- Be2CuInTe4 (I-42m): r²SCAN hole mass (harmonic mean over directions) 0.266 m_e
- K2NaNbSe4 (I-42m): MS1 hole mass (harmonic mean over directions) 0.984 m_e
- BaNaSeF (P4/nmm, tetragonal): DFT-LDA (remark: doubtful) hole mass (harmonic mean over directions) 0.876 m_e
- Cs₄SSe (P4/mmm, tetragonal): HSE (remark: doubtful) hole mass (harmonic mean over directions) 2.140 m_e
- Cu₂LuLaO₂S₂ (P4mm, tetragonal): r²SCAN hole mass (harmonic mean over directions) 0.879 m_e
- CdCu₂SiSeTe₃ (Cm, monoclinic): r2SCAN+SOC hole mass (harmonic mean over directions) 0.177 m_e
- PbAg₂I₄ (C2/m, monoclinic): GFN1-xTB (tight binding) (remark: doubtful: it relaxed to a cell whose proportions differ from the given one's by over 8%) hole mass (harmonic mean over directions) 0.673 m_e, shear modulus (Hill average) 7.71 GPa, Young's modulus (Hill average) 20.98 GPa, Poisson's ratio (Hill average) 0.360, longitudinal speed of sound in a polycrystal 2.421 km/s
- TiCu₂Br₆ (R3̄, rhombohedral): rVV10 (remark: doubtful) hole mass (harmonic mean over directions) 0.886 m_e
- hexagonal lithium phosphide (P6₃/mmc, hexagonal): vdW-DF-cx hole mass (harmonic mean over directions) 0.664 m_e
- Bi₂MgF₁₂ (P1̄, triclinic): vdW-DF2 (remark: doubtful) hole mass (harmonic mean over directions) 4.549 m_e
- SnZrS₄ (I4̄, tetragonal): TASK (remark: doubtful) hole mass (harmonic mean over directions) 1.516 m_e
- AlGa₂P₂N (I4̄m2, tetragonal): r²SCAN hole mass (harmonic mean over directions) 0.302 m_e